Computed values

Br5ClRb2Zr in I4mm by r2SCAN+rVV10+SOC → energy of formation -2.12 eV/atom